{"formula": "h-BN", "sg": "P63/mmc, no. 194", "case": "(N_B–N_B) defect complex, at the measured lattice, charge -1, spin 1/2, about C1 symmetry, nucleus: N with 1 N at 1.40 Å and 1 B at 1.41 Å, 2.21 Å from the atom with the most spin", "xc": "hybrid DFT (HSE06)", "remark": "a lower, rearranged state exists", "isotropic ¹⁴N hfcc [MHz]": 48.9, "¹⁴N anisotropic hyperfine constant b (A∥ = a + 2b) [MHz]": 12.3, "¹⁴N nuclear quadrupole coupling constant [MHz]": 5.16, "η": 0.45, "Voronoi spin population of the atom [electrons]": 0.216, "spin-up minus spin-down s occupation in the atom's PAW sphere [electrons]": 0.018}
{"formula": "wurtzite AlN", "case": "(Sc_Al–H_i) defect complex, charge 0, spin 1/2, about Cs symmetry, nucleus: N with 3 Al at 1.87 to 1.88 Å, 1 Sc at 2.11 Å and 1 H at 2.15 Å, 2.15 Å from the atom with the most spin", "xc": "hybrid DFT (HSE06)", "remark": "this charge is never the stable one", "isotropic ¹⁴N hfcc [MHz]": 10.3, "¹⁴N anisotropic hyperfine constant b (A∥ = a + 2b) [MHz]": 3.73, "¹⁴N nuclear quadrupole coupling constant [MHz]": -0.76, "η": 0.18, "Voronoi spin population of the atom [electrons]": 0.066, "spin-up minus spin-down s occupation in the atom's PAW sphere [electrons]": 0.004}
{"formula": "α-GaN", "case": "(Sn_Ga–Vac_N) defect complex, charge +1, spin 1/2, about C1 symmetry, nucleus: N with 3 Ga at 1.95 Å and 1 Sn at 2.10 Å, 5.05 Å from the atom with the most spin", "xc": "r2SCAN on HSE06 geometries", "remark": "in a test radical the isotropic part was over 25% off the all-electron value", "isotropic ¹⁴N hfcc [MHz]": 24.6, "¹⁴N anisotropic hyperfine constant b (A∥ = a + 2b) [MHz]": 2.23}